Simulation summary

K₃Bi₇O₉Se₃ (P6₃) by r²SCAN => r2SCAN electronic dielectric constant 4.66
CaZr₂₀Nb₆N₂₇ (R3̄m) by r²SCAN => atomic volume 12 Å³ per atom
Os2B3 (P63/mmc) by r²SCAN => shear modulus G 219 GPa, Young modulus 545 GPa
YSc₃Se₆ (R3) by HSE06 => calculated Eg 2.2 eV
Sn₁₂Ge₁₁TeO₄₈ (P2/m) by r²SCAN (remark: or more) => maximum eigenvalue of the hole effective-mass tensor 50 m_0
Y2Ru2In (P4/mbm) by r²SCAN => density 7.74 g/cm^3, energy relative to competing phases 58 meV per atom, cohesive energy (E_coh) 5.05 eV atom⁻¹, density of states at the Fermi level 0.57 per eV per atom
La₂CuSiI (P6₃/mmc) by r²SCAN => density 6.13 g/cm^3, energy relative to competing phases -26 meV per atom, cohesive energy (E_coh) 4.54 eV atom⁻¹, density of states at the Fermi level 0.64 per eV per atom
KLiSc₂Te₄ (Cmcm) by r2SCAN+rVV10 => enthalpy of formation -1.4 eV atom⁻¹
Li₂MgZrO₄ (I4̄m2) by r2SCAN, harmonic => min ω_opt(Γ) (r2SCAN, < 0 if imaginary) -85 1/cm, frequency of the top phonon branch at Γ at the r2SCAN level, ignoring LO-TO splitting 546 1/cm, ω_min at cell-doubling q-points (r2SCAN, negative if imaginary) -114 1/cm, softest unstable phonon frequency calculated with the r2SCAN functional (negative, or 0 if there is none) -114 1/cm, maximum phonon wavenumber at the r2SCAN level 782 1/cm
HfSiAs (Pnma) by r²SCAN => K0 129 GPa
AcO(NO₃) (P6̄2c) by r²SCAN => density 5.98 g/cm^3, energy relative to competing phases 8 meV per atom, cohesive energy (E_coh) 5.08 eV atom⁻¹
Ca₄ScGaAl₂O₁₀(411) (P2₁/c) by PBEsol => surface energy 1.4 J/m²
Zr₃Ru₂Ag₂(001) (I4/mmm), slab: large by the study of adsorption in BEEF-vdW (on RPBE's structures) => standard deviation of the hydrogen adsorption energy over the BEEF-vdW ensemble 0.11 eV, σ(E_ads) of CO from the BEEF-vdW ensemble 0.22 eV, BEEF-vdW ensemble uncertainty in the adsorption energy difference between H and CO 0.13 eV
CsZnP (P-6m2) by r²SCAN => atomic volume 28 Å³ per atom
VTcSi₄ (P6₄22) by r²SCAN => shear modulus G 164 GPa, Young modulus 392 GPa
Mn2Ir3Ge2 (Immm) by r²SCAN => density 13.79 g/cm^3, cohesive energy (E_coh) 5.36 eV atom⁻¹, density of states at the Fermi level 0.315 per eV per atom
ZnGaF₅ (C2/c) by HSEsol => enthalpy of formation -2.6 eV atom⁻¹
Mn₃Co₁₂Ir₁₇B (P3m1) by r²SCAN => density 15.97 g/cm^3, energy relative to competing phases 75 meV per atom, cohesive energy (E_coh) 5.91 eV atom⁻¹, density of states at the Fermi level 0.68 per eV per atom
Ge3I4Br2 (P-3m1) by HSE06 => calculated smallest direct band-gap energy Eg,dir 2.39 eV
BaZn₃(NH₂)₃F₅ (P1) by r²SCAN => K0 21 GPa
Si₂S₃Cl₂ (C2/m) by optB86b-vdW => enthalpy of formation -0.9 eV atom⁻¹
Cd5I8 (P2/m), neutral Cd vacancy by r2SCAN+rVV10 => change in total supercell magnetisation on introducing a vacancy 0.00 Bohr magnetons
Sr₃PtHfSnO₉ (P2₁/c) by r²SCAN => atomic volume 13 Å³ per atom
Sn₂Te₂Se (C2/m) by r2SCAN+rVV10 => shear modulus G 18 GPa, Young modulus 47 GPa